formula & space group & case & functional & electron affinity [eV] \\
\hline
LuNaS$_{2}$ & R$\bar{3}$m & (10$\bar{1}$1) facet, outermost layer half a plane of Na, subsurface S, from the bulk band edges & r²SCAN & 2.62 \\
TlCs$_{2}$Br$_{5}$ & Pnma & (101) facet, outermost layer CsTlBr, subsurface Br, from the bulk band edges & HSE06 & 4.40 \\
C7H7NO5U & P-1 & (001) surface, ending in 2 H over H, from the bulk band edges & r²SCAN+rVV10 & 3.69 \\
WBa$_{2}$O$_{5}$ & Pnma & (001) facet, outermost layer Ba, subsurface O, from the bulk band edges & HSE06 & 0.42 \\
CdMg$_{3}$O$_{4}$ & Pmn2$_{1}$ & (110) facet, outermost layer CdO, subsurface MgO, from the bulk band edges & r²SCAN & 3.25 \\
CsSH & I4/m & (101) facet, outermost layer Cs, subsurface CsS$_{2}$H, from the bulk band edges & r²SCAN+rVV10 & 1.02 \\
hardystonite (ZnCa$_{2}$Si$_{2}$O$_{7}$) & - & (110) facet, outermost layer half a plane of Zn, subsurface 2 O, from the bulk band edges & r²SCAN & 1.73 \\
tetragonal spinel Cr$_{2}$CuO$_{4}$ & - & (101) facet, outermost layer half a plane of Cr, subsurface Cu, from the bulk band edges & HSE06 & 3.23 \\